Task: estimate the r2SCAN+rVV10 result for trigonal CoAuCu [P3m1, trigonal] ((11-20) biaxial strain, ε = +1%).
Answer: mean density of states in a window of roughly ±0.2 eV centred on EF 0.655 states/eV per atom, average Fermi velocity 4.535 10⁵ m/s, spin polarisation near the Fermi level -58.81 %, largest on-site spin moment 2.058 Bohr magnetons, E_strain 2.079 meV/atom and half-trace of the in-plane stress tensor (compression negative) 2.496 GPa

Q: What does AM05 give for gallium arsenide (GaAs) (sheared by +4.5% between the [001] and [110] axes)?
A: The E_strain is 8.021 meV/atom and the shearing stress is 2.450 GPa.

Task: estimate the r2SCAN meta-GGA result for trigonal SnGe [P3m1, trigonal] (remark: without LO-TO splitting).
Answer: maximum zone-center phonon frequency (no LO-TO splitting) 238 cm^-1

Task: estimate the HSE12s result for trigonal Si3C [P-3m1, trigonal] ([11-20] axis strained uniaxially by +1%).
Answer: mean density of states in a window of roughly ±0.2 eV centred on EF 0.122 states/eV per atom, E_strain 0.742 meV/atom and applied uniaxial stress (σ > 0 for tension) 1.731 GPa

Task: estimate the DFT-LDA result for monoclinic In2Ga2SSe3 [Pm, monoclinic] ((001) biaxial strain, ε = -1%).
Answer: mean atomic volume 25 Å^3/atom

Task: estimate the PBEsol+SOC result for trigonal VPtS3Te [P3m1, trigonal].
Answer: magnetic moment per atom 0.2 μ_B/atom

Q: What does GGA-PBEsol give for hexagonal LaCuSb [P63/mmc, hexagonal]?
A: The mean density of states in a window of roughly ±0.2 eV centred on EF is 0.856 states/eV per atom, the arithmetic mean of the Voigt and Reuss shear moduli is 48.02 GPa, the VRH-averaged elastic modulus E is 120.6 GPa, the stiffness matrix element C11 is 162.9 GPa, the stiffness matrix element C12 is 66.63 GPa and the stiffness matrix element C13 is 50.94 GPa.

Task: estimate the r2SCAN+D4 result for Cs2Na3LiF6 [C2].
Answer: calculated band gap 6.9 eV

Q: What does AM05 give for SrAg2GaGe [I4mm]?
A: The mean atomic volume is 21 Å^3/atom.

Q: What does r2SCAN+SOC give for TiAu2 [I4/mmm]?
A: The mean density of states in a window of roughly ±0.2 eV centred on EF is 0.474 states/eV per atom, the largest on-site spin moment is 0.410 Bohr magnetons and the largest magnitude of the atomic orbital moment μL is 0.053 Bohr magnetons.

Q: What does GGA-PBEsol give for tetragonal ScAu2Sn [P4/mmm, tetragonal]?
A: The mean atomic volume is 19 Å^3/atom.

Task: estimate the MVS result for PrInSe2 [Amm2].
Answer: mean density of states in a window of roughly ±0.2 eV centred on EF 0.727 states/eV per atom, average Fermi velocity 1.048 10⁵ m/s, spin polarisation near the Fermi level 82.88 % and largest on-site spin moment 2.012 Bohr magnetons

Task: estimate the TM result for NbVCo2Sb2 [P-4m2].
Answer: formation enthalpy -0.3 eV atom⁻¹

Q: What does r2SCAN meta-GGA give for monoclinic GaAlN2 [P2/m, monoclinic]?
A: The formation enthalpy is -0.8 eV atom⁻¹.

Task: estimate the GGA-PBEsol result for Na3Ba2CaP2As [Amm2].
Answer: mean atomic volume 26 Å^3/atom

Task: estimate the WC result for Pd8Ag [I4/mmm].
Answer: mean density of states in a window of roughly ±0.4 eV centred on EF 1.656 states/eV per atom

Task: estimate the HSE06 hybrid DFT result for trigonal BaPbSO6 [P312, trigonal].
Answer: calculated smallest direct gap 3.198 eV

Q: What does GGA-PBEsol give for monoclinic carbon dioxide (CO2) [C2, monoclinic] (biaxially strained by -3% in the (001) plane, cell otherwise fixed)?
A: The E_strain is 18.14 meV/atom and the half-trace of the in-plane stress tensor (compression negative) is -11.16 GPa.

Task: estimate the GGA-PBEsol result for tetragonal GaAl4P5 [I-4, tetragonal] ((001) biaxial strain, ε = -1.6%).
Answer: calculated smallest direct gap 1.723 eV

Task: estimate the HSE06+D3 result for AuPS2 [Pm] (-1% biaxial strain in the (100) plane).
Answer: a-axis lattice constant 5.537 angstrom, lattice parameter b 3.183 angstrom, c-axis lattice parameter 5.485 angstrom, density ρ 5.347 g cm⁻³, mean nearest-neighbour distance 2.097 angstrom and minimum distance from P to its nearest neighbors 1.991 angstrom

Q: What does vdW-DF-C09 give for trigonal Ir2Ga3 [P-3m1, trigonal]?
A: The mean atomic volume is 16 Å^3/atom.

Q: What does HSE06+BSE give for orthorhombic CuC4N3 [Ima2, orthorhombic]?
A: The ground-state direct-exciton binding energy is 1.332 eV, the energy of the first bright exciton is 3.289 eV and the real part of the complex refractive index at 589 nm with excitonic effects is 2.241.

Task: estimate the GGA-PBEsol result for cubic HfNiCuIn [F-43m, cubic] ((001) biaxial strain, ε = -1%) (remark: without LO-TO splitting).
Answer: maximum zone-center phonon frequency (no LO-TO splitting) 187 cm^-1

Q: What does GFN1-xTB (tight binding) give for trigonal SnGe6Si [P3m1, trigonal] (under an applied pressure of 0.5 GPa)?
A: The mean atomic volume is 25 Å^3/atom.